- Mg₂K₂SbAs (space group Imma): DFT-r2SCAN formation energy -0.8 eV/atom
- Ta3Hf2C5 (space group Cm): DFT-PBEsol volume 12 Å³/atom